DFT results

LDA predicts that Ba₄PbBr₁₀ in No. 87 has an electron effective mass of 1.30 m_e.
r2SCAN+D3(BJ) gives C₅H₈BrIN₂OSe in No. 2 (remark: doubtful) an electron effective mass of 3.25 m_e.
vdW-DF gives MgSnSeTe in P63mc (on the lattice of CdSnSeTe) an electron effective mass of 0.38 m_e.
LDA predicts that NaBiTi₂O₆ (sodium bismuth titanate) in No. 146 (+1.2% biaxial strain in the (0001) plane) has an electron effective mass of 0.83 m_e.